Computed values

DFT-HSE06 run on A-La2O3, vacancy on the oxygen sublattice neighboring interstitial hydrogen, charge -2, spin 3/2, on the O site with 4 La at a mean 2.39 Å, about C3v symmetry, nucleus: La with 6 O at 2.41 to 2.78 Å, with the most spin (remark: hardly checked against measurements for such a metal; the ground state is unsure; the orbital term is left out, and may be large; the isotropic part lacks core polarization) finished: lanthanum-139 principal hyperfine constant closest to zero = 165 MHz, principal ¹³⁹La hyperfine coupling of second-largest magnitude = 165 MHz, largest-magnitude principal value of the HFC tensor A(¹³⁹La) = 178 MHz